Computed values

## amorphous InGaZnO4 (cooled at 270 K/ps), O atom (bonded to 1 In and 3 Zn; 3.12 Å from the defect) at an O vacancy holding two H (charge +2; as one H on metal and a hydroxyl; the missing O was bonded to 3 Zn; nearest metals Zn at 1.8 Å, Zn at 2.2 Å, Zn at 2.5 Å, Zn at 3.2 Å and In at 3.7 Å)
LAK on r2SCAN geometries results
remark: such values missed their lab check; a learned potential made the glass
C_Q(¹⁷O): 0.31 MHz